Compound & Symmetry & System & Method & Remark & Result & lab value \\
\hline
AlBa$_{3}$O$_{7}$P & P6$_{3}$mc & - & DFT (PBEsol) & doubtful: it includes the strain energy of another functional's geometry & E$_{f}$ -2.87 eV atom⁻¹ & - \\
AlAs$_{3}$Ga$_{3}$P & Amm2 & - & DFT-LDA & - & calculated band gap E$_{g}$ 0.88 eV & - \\
Ge$_{2}$MoSi$_{2}$W & P4mm & [110] axis strained uniaxially by -0.5% & PET-OMat-S (machine-learned potential) & - & E$_{strain}$ 0.434 meV atom⁻¹; stress along the uniaxial loading direction (positive for tension) -1.911 GPa & - \\
Mn2Rh2SbBi3 & Pm & - & MACE-MPA-0 (machine-learned potential) & - & Hill shear modulus 33.36 GPa; Young's modulus (Voigt–Reuss–Hill average) 87.27 GPa & - \\
MnP-type PdSn & - & +1% isotropic strain within the (100) plane & r2SCAN meta-GGA & doubtful & E$_{strain}$ 1.066 meV atom⁻¹ & - \\
Re$_{2}$SSe$_{3}$ & - & ultrathin sheet & DFT (PBEsol) & - & a 6.501 Å; b-axis length 6.612 Å; average nearest-neighbor distance 2.422 Å; geometric thickness (center to center of the outermost atoms) 3.605 Å; shortest bond length from Se to its first coordination sphere 2.428 Å; maximum first-shell Se–neighbour separation r$_{max}$ 2.617 Å & - \\
α-Ge$_{3}$N$_{4}$ & - & - & PET-MAD-S 1.6 (machine-learned potential) & - & mean atomic volume 12.4 Å3/atom & - \\
O$_{10}$SbTa$_{3}$ & Amm2 & - & PET-OMat-S (machine-learned potential) & - & mean atomic volume 17.5 Å3/atom & - \\
Ge$_{3}$O$_{8}$Zr & I$\bar{4}$2m & - & DFT (PBEsol) & - & crystallographic density D$_{x}$ 6.027 g/cm³; average nearest-neighbor distance 1.834 Å; a 4.704 Å; unit-cell parameter c 10.89 Å; Ge-site bond length averaged over the 4 nearest neighbours 1.829 Å & - \\
L12 AuCu3 & Pm-3m & -1.6% biaxial strain in the (001) plane & EAM (force field) & - & E$_{strain}$ 3.713 meV atom⁻¹; average in-plane normal stress (+ tensile, − compressive) -2.990 GPa & - \\
InTe & P63/mmc & at 2 GPa & PBE+D3(BJ) & - & a 4.224 Å; unit-cell parameter c 17.12 Å; crystallographic density D$_{x}$ 6.086 g/cm³; average nearest-neighbor distance 2.789 Å; Te-site bond length averaged over the 3 nearest neighbours 2.829 Å & InTe (I4/mcm) at ambient pressure: density = 6.29 g/cm³ (298 K) \\
PbCaTi2O6 & P4/mmm & - & DFT (PBEsol) & - & reciprocal of the direction-averaged inverse hole effective mass 0.470 m0 & - \\